DFT results

- the reaction H2O* → OH* + H* on Ru(0001) precovered with 0.6 cymene per nm², 1.59 nm² cell, cymene: p-cymene: harmonic transition-state theory on rev-vdW-DF2 (remark: this method missed its lab check on clean surfaces' barriers; any barrier to entering the layer is left out) log10 γ (reaction probability per gas-phase collision with the surface, no blocking by the layer, 300 °C) -2.2
- the reaction N2H4* → NH2NH* + H* on Rh(211) precovered with 1.7 (EtCp) per nm², 1.78 nm² cell: harmonic transition-state theory on r2SCAN+rVV10//rev-vdW-DF2 (remark: the same calculation in rev-vdW-DF2 missed its lab check on clean surfaces' barriers; any barrier to entering the layer is left out; the slab's lower magnetic state isn't used) log10 γ (reaction probability per gas-phase collision with the surface, no blocking by the layer, 300 °C) 0.0
- elementary step CH3OH* → CH3O* + H* on O-covered Mo(110) with 8.0 preadsorbed O atoms per nm², 1.12 nm² cell: harmonic transition-state theory on rev-vdW-DF2 (remark: this method missed its lab check on clean surfaces' barriers; any barrier to entering the layer is left out) log10 γ (reaction probability per gas-phase collision with the surface, no blocking by the layer, 300 °C) -0.3